Computed values

formula & symmetry & system & method & result \\
\hline
orthorhombic SiAs2 & Pbam & - & a photovoltaic cell's simulation (drift-diffusion, with HSE06's gap and AMSET on r2SCAN's bands) & cell efficiency under the lamp 17.7 %; fill factor under the lamp 72 %; short-circuit current per watt under the lamp 449 mA/W; open-circuit voltage under the lamp 0.55 V \\
InGaTeS2 & Cmc21 & - & a photovoltaic cell's simulation (drift-diffusion, with HSE06's gap and AMSET on r2SCAN's bands) & cell efficiency under the lamp 13.86 %; fill factor under the lamp 78 %; short-circuit current per watt under the lamp 197 mA/W; open-circuit voltage under the lamp 0.90 V \\
ordered Mg$_{0.75}$Zn$_{0.25}$Te & P$\bar{4}$3m, #215 & - & a photovoltaic cell's simulation (drift-diffusion, with HSE06's gap and AMSET on r2SCAN's bands) & cell efficiency under the lamp 4.1 %; fill factor under the lamp 84 %; short-circuit current per watt under the lamp 33 mA/W; open-circuit voltage under the lamp 1.49 V \\
ScIn3S6 & R3 & - & a photovoltaic cell's simulation (drift-diffusion, with HSE06's gap and AMSET on r2SCAN's bands) & cell efficiency under the lamp 4.18 %; fill factor under the lamp 81 %; short-circuit current per watt under the lamp 41 mA/W; open-circuit voltage under the lamp 1.26 V \\
MgSiAsP & I212121 & - & a photovoltaic cell's simulation (drift-diffusion, with HSE06's gap and AMSET on r2SCAN's bands) & cell efficiency under the lamp 4.5 %; fill factor under the lamp 73 %; short-circuit current per watt under the lamp 80 mA/W; open-circuit voltage under the lamp 0.77 V \\
BeSiP$_{2}$ & I$\bar{4}$2d, #122 & light: lamp, lifetime: 1, gap: HSE06, bands: semilocal & a photovoltaic cell's simulation (drift-diffusion, with HSE06's gap and AMSET on r2SCAN's bands) & cell efficiency under the lamp 0.325 %; open-circuit voltage under the lamp 0.60 V; short-circuit current per watt under the lamp 8 mA/W; fill factor under the lamp 72 % \\
Sr3Si2As4 & C2/c & - & a photovoltaic cell's simulation (drift-diffusion, with HSE06's gap and AMSET on r2SCAN's bands) & cell efficiency under the lamp 13.7 %; fill factor under the lamp 71 %; short-circuit current per watt under the lamp 350 mA/W; open-circuit voltage under the lamp 0.55 V \\